compound	case	functional	remark	free-carrier-to-dopant ratio n_free/N_dop (carriers in host bands)
GaN (P63mc) with Sc on 2.78% of the Ga sites (1.2×10²¹ cm⁻³)	periodic array of neutral dopants, at the undoped r2SCAN lattice, no spin-orbit coupling	LAK on r2SCAN geometries	not checked against measurements	0.00
Ge (Fd-3m) with Ti on 1.56% of the Ge sites (6.8×10²⁰ cm⁻³)	periodic array of neutral dopants, at the undoped r2SCAN lattice, no spin-orbit coupling, conduction band edge taken at L	HSE06 on r2SCAN geometries	not checked against measurements	0.00
Si (Fd-3m) doped with 0.781 at.% substitutional Mn (3.9×10²⁰ cm⁻³)	periodic neutral impurities, r2SCAN lattice of the undoped host, spin-orbit coupling neglected	LAK on r2SCAN geometries	not checked against measurements; one dopant per cell can't show mixed charge states	0.00
β-Ga2O3 (C2/m) with V on 1.67% of the Ga sites (6.3×10²⁰ cm⁻³)	periodic array of neutral dopants, site beside 6 O, at the undoped r2SCAN lattice, no spin-orbit coupling	LAK on r2SCAN geometries	not checked against measurements; one dopant per cell can't show mixed charge states	0.00
rutile GeO2 (P42/mnm) with Zr on 6.25% of the Ge sites (2.2×10²¹ cm⁻³)	periodic array of neutral dopants, at the undoped r2SCAN lattice, no spin-orbit coupling	LAK on r2SCAN geometries	not checked against measurements	0.00
Zn2SnO4 (P4122) doped with 3.1×10^21 cm^-3 W on Sn sites (25% substitution)	periodic neutral impurities, r2SCAN lattice of the undoped host, spin-orbit coupling neglected	TASK on r2SCAN geometries	not checked against measurements; one dopant per cell can't show mixed charge states	0.00
R3m phase of InGaZnO4 with lead impurities occupying 6.25% of the indium lattice sites (7.7×10²⁰ per cm³)	Ga and Zn on separate crystal planes, periodically arranged neutral dopants, cell fixed to the undoped r2SCAN one, spin-orbit interaction omitted	TASK on r2SCAN geometries	not checked against measurements; one dopant per cell can't show mixed charge states	0.00
R3m phase of InGaZnO4 with yttrium impurities occupying 6.25% of the indium lattice sites (7.7×10²⁰ per cm³)	Ga and Zn on separate crystal planes, periodically arranged neutral dopants, cell fixed to the undoped r2SCAN one, spin-orbit interaction omitted	LAK on r2SCAN geometries	not checked against measurements	0.00
3C-SiC (F-43m) containing 1.5×10²¹ cm⁻³ of substitutional Ti_C (3.12% of the C sublattice)	periodically repeated neutral impurity with 3m point symmetry, at the pure host's r2SCAN lattice constants, SOC not included	TASK on r2SCAN geometries	not checked against measurements	0.00
Mn-doped 4H-SiC (P6₃mc, 1.3×10²¹ cm⁻³, 2.78% of Si sites substituted)	neutral dopant in a periodic supercell, quasi-cubic site with 4 C neighbors, undoped r2SCAN lattice parameters, 3m site symmetry, without SOC	TASK on r2SCAN geometries	not checked against measurements; another form is close in energy, and other methods may prefer it; one dopant per cell can't show mixed charge states	0.00
c-BN:Ge (F-43m) with Ge_N on 1.56% of N sites, 1.3×10²¹ cm⁻³	periodically repeated neutral impurity with 3m point symmetry, at the pure host's r2SCAN lattice constants, SOC not included	LAK on r2SCAN geometries	not checked against measurements; another form is close in energy, and other methods may prefer it; one dopant per cell can't show mixed charge states	0.00
Si3Ge (P-4m2) with N on 1.56% of the Ge sites (1.9×10²⁰ cm⁻³)	ordered alloy, periodic array of neutral dopants, at the undoped r2SCAN lattice, site symmetry m, no spin-orbit coupling	LAK on r2SCAN geometries	not checked against measurements; another form is close in energy, and other methods may prefer it; one dopant per cell can't show mixed charge states	0.00
cubic In2O3 (Ia-3) doped with 1.9×10²¹ cm⁻³ B (6.25% of the In sites)	charge-neutral periodic doping, site bonded to 6 oxygen atoms, cell fixed to the undoped r2SCAN lattice, dopant site symmetry 1, no spin-orbit interaction	r2SCAN	not checked against measurements; another form is close in energy, and other methods may prefer it	0.00
hafnium-doped GeO2 in the rutile (P42/mnm) structure (Hf on 4.17% of Ge sites, 1.5×10²¹ Hf atoms per cm³)	periodic neutral impurities, r2SCAN lattice of the undoped host, spin-orbit coupling neglected	TASK on r2SCAN geometries	not checked against measurements	0.00
Cd-doped 4H-SiC (P6₃mc, 1.3×10²¹ cm⁻³, 2.78% of C sites substituted)	charge-neutral periodic doping, hexagonal site bonded to 4 silicon atoms, cell fixed to the undoped r2SCAN lattice, dopant site symmetry 3m, no spin-orbit interaction	r2SCAN	not checked against measurements; another form is close in energy, and other methods may prefer it; one dopant per cell can't show mixed charge states	0.00
InAs:Ga (F-43m, N_Ga = 5.6×10²⁰ cm⁻³, 3.12% of In sites)	ordered doping with neutral centers, lattice parameters constrained to undoped r2SCAN+rVV10 values, excluding spin-orbit coupling	LAK on r2SCAN geometries	not checked against measurements	0.00